Computed values

[HSE06] CaHf4S8 (R-3m), neutral Hf vacancy (site 1 of 2), 26-atom cell, from the pure elements (remark: doubtful: it includes the strain energy of another functional's geometry): defect formation enthalpy ΔHf = 4.82 eV
[PBEsol] ordered PbSe₀.₅Te₀.₅ (I4₁/amd), neutral selenium monovacancy, 32 atoms per supercell, pure elements as reference (remark: doubtful): defect formation enthalpy ΔHf = 2.32 eV
[r2SCAN+SOC] ScPdGa₄ (P2₁/m), neutral palladium-on-gallium antisite (6-fold site), 24 atoms per supercell, pure elements as reference (remark: doubtful: it includes the strain energy of another functional's geometry): defect formation enthalpy ΔHf = -1.00 eV
[PBEsol] Pd8Zn2As (Immm), neutral Zn-on-Pd antisite (next to 8 Pd and 4 Zn), 33-atom cell, from the pure elements: defect formation enthalpy ΔHf = -0.78 eV
[PET-OMat-S (machine-learned potential)] Pd3Sn2S2 (I213), neutral Sn-on-S antisite, 28-atom cell, from the pure elements: defect formation enthalpy ΔHf = 0.67 eV
[HSE06] Pd₂AuSe₃ (P3̄m1), neutral gold monovacancy, 36 atoms per supercell, pure elements as reference (remark: doubtful: it includes the strain energy of another functional's geometry): defect formation enthalpy ΔHf = 0.20 eV
[PBEsol] ordered Sn₀.₃₇₅Si₀.₁₂₅Ge₀.₅ (Cm), neutral germanium monovacancy (site 8 of 8), 48 atoms per supercell, pure elements as reference (remark: doubtful: a label or description may not fit the structure that was computed): defect formation enthalpy ΔHf = 1.51 eV
[r2SCAN] Sr₂Mg₂Sb₃ (P1̄), neutral antimony monovacancy (3-fold site), 28 atoms per supercell, pure elements as reference: defect formation enthalpy ΔHf = 3.13 eV
[SOGGA] Ga₆N₅Sb (Pm), neutral gallium monovacancy (site 3 of 6), 24 atoms per supercell, pure elements as reference (remark: doubtful: it includes the strain energy of another functional's geometry): defect formation enthalpy ΔHf = -0.32 eV
[rVV10] TiMo₃S₈ (Pmm2), neutral oxygen interstitial, 24 atoms per supercell, pure elements as reference: defect formation enthalpy ΔHf = -0.49 eV
[HSE06] ordered TiSi₀.₇₅Ge₀.₂₅ (P2/m), neutral silicon monovacancy (site 3 of 3), 32 atoms per supercell, pure elements as reference (remark: doubtful: it includes the strain energy of another functional's geometry): defect formation enthalpy ΔHf = 2.30 eV
[MACE-MPA-0+D3(BJ) (machine-learned potential)] Hf₂TiInN (P4/mmm), neutral indium-on-titanium antisite, 30 atoms per supercell, pure elements as reference: defect formation enthalpy ΔHf = 1.98 eV
[HSE06] Ga₆Al₂NP₇ (Pm), neutral aluminum-on-phosphorus antisite (site 3 of 7), 32 atoms per supercell, pure elements as reference (remark: doubtful: it includes the strain energy of another functional's geometry): defect formation enthalpy ΔHf = 3.75 eV
[HSE06] YPd₈Cu₄ (C2/m), neutral copper monovacancy, 26 atoms per supercell, pure elements as reference (remark: doubtful: it includes the strain energy of another functional's geometry): defect formation enthalpy ΔHf = 1.29 eV
[r2SCAN+D3(BJ)] La4Cu3S4O4 (Fmm2), neutral O vacancy (site 1 of 2), 30-atom cell, from the pure elements: defect formation enthalpy ΔHf = 3.51 eV
[PBEsol] Mo₂RhPt (Pmm2), neutral platinum monovacancy, 32 atoms per supercell, pure elements as reference: defect formation enthalpy ΔHf = 3.87 eV
[PET-OMat-S (machine-learned potential)] MgMn₂Te₄ (I4₁/amd), neutral manganese-on-magnesium antisite, 28 atoms per supercell, pure elements as reference: defect formation enthalpy ΔHf = 1.16 eV
[HSE06] ordered Ga₂.₅Al₀.₅N₂As (Cm), neutral gallium monovacancy (site 5 of 5), 36 atoms per supercell, pure elements as reference (remark: doubtful: it includes the strain energy of another functional's geometry): defect formation enthalpy ΔHf = 3.62 eV
[PBEsol] Mg₇In (C2/m), neutral interstitial indium, 32-atom cell, Mg-rich growth conditions: defect formation enthalpy ΔHf = 1.63 eV
[r2SCAN] SrLaRu2Si2 (P4mm), neutral Ru vacancy, 24-atom cell, from the pure elements: defect formation enthalpy ΔHf = 2.35 eV
[HSE06] HfTa₃V₈ (P3m1), neutral tantalum monovacancy (next to 1 Hf, 3 Ta and 12 V), 36 atoms per supercell, pure elements as reference (remark: doubtful: it includes the strain energy of another functional's geometry): defect formation enthalpy ΔHf = 5.91 eV
[HSE06] ordered CdS₀.₈₇₅Se₀.₁₂₅ (Pmm2), neutral sulfur monovacancy (site 1 of 5), 32 atoms per supercell, pure elements as reference (remark: doubtful: it includes the strain energy of another functional's geometry): defect formation enthalpy ΔHf = 3.26 eV
[MACE-MPA-0+D3(BJ) (machine-learned potential)] Hf₃PtSe₈ (C2/m), neutral hafnium monovacancy (site 1 of 2), 36 atoms per supercell, pure elements as reference: defect formation enthalpy ΔHf = 5.78 eV
[PBEsol] Ta5C2N3 (P-6m2), neutral N interstitial, 40-atom cell, from the pure elements: defect formation enthalpy ΔHf = -0.78 eV
[PBEsol] Zr₂TiC₃ (I4/mmm), neutral hydrogen interstitial, 30 atoms per supercell, pure elements as reference: defect formation enthalpy ΔHf = 0.39 eV
[r2SCAN] Pd₇Cu₃ (C2/m), neutral copper monovacancy (next to 2 Cu and 10 Pd), 30-atom cell, Pd-rich growth conditions: defect formation enthalpy ΔHf = 1.18 eV
[r2SCAN+D3(BJ)] Ti₂TaW₂N₅ (P3m1), neutral oxygen interstitial, 40 atoms per supercell, pure elements as reference: defect formation enthalpy ΔHf = 0.18 eV
[PBEsol] CaPt4Ge2 (P42/mnm), neutral H interstitial, 28-atom cell, from the pure elements: defect formation enthalpy ΔHf = 0.33 eV
[r2SCAN-L] Pd3CuZn2 (P4/mmm), neutral Zn-on-Pd antisite (next to 4 Cu, 6 Pd and 4 Zn), 24-atom cell, from the pure elements (remark: doubtful: it includes the strain energy of another functional's geometry): defect formation enthalpy ΔHf = 0.80 eV
[PBEsol] Si7C (I-42m), neutral Si vacancy (site 1 of 3), 32-atom cell, Si-rich: defect formation enthalpy ΔHf = 3.28 eV
[PET-OMat-S (machine-learned potential)] ordered PbS₀.₅Se₀.₅ (Pm), neutral lead monovacancy (site 1 of 6), 24 atoms per supercell, pure elements as reference: defect formation enthalpy ΔHf = 2.09 eV
[AM05] Hf₂NbPd₉ (P4/mmm), neutral hafnium monovacancy, 24 atoms per supercell, pure elements as reference (remark: doubtful: it includes the strain energy of another functional's geometry): defect formation enthalpy ΔHf = 3.07 eV